[LAK on r2SCAN geometries] amorphous InGaZnO4 with a low mass density of 5.24 g cm⁻³, H atom (of a hydroxyl; nearest O at 0.977 and 2.00 Å; its O has Ga at 1.88 Å (which has 4 O), In at 2.17 Å (5 O)) at interstitial H (charge +1; as a hydroxyl; nearest metals Ga at 2.3 Å, Zn at 2.5 Å, In at 2.6 Å, Ga at 2.8 Å and Zn at 3.4 Å) (remark: such values missed their lab check, which had only other elements; a learned potential made the glass; includes a lasting rearrangement of the glass): C_Q(²H) = 0.259 MHz, electric field gradient asymmetry parameter = 0.11
[HSE06 on r2SCAN geometries] amorphous indium gallium zinc oxide with an atomic ratio of In:Ga:Zn = 10:1:1, H atom (neighbours In at 1.82 Å (which has 5 O), In at 2.15 Å (5 O); nearest O at 2.75 and 2.76 Å) at interstitial H (charge -1; as H on metal; nearest metals In at 1.8 Å, In at 2.1 Å, In at 2.9 Å, In at 2.9 Å and In at 3.2 Å) (remark: such values missed their lab check, which had only other elements; a learned potential made the glass; usually not the lowest form at this charge): C_Q(²H) = 0.052 MHz, electric field gradient asymmetry parameter = 0.31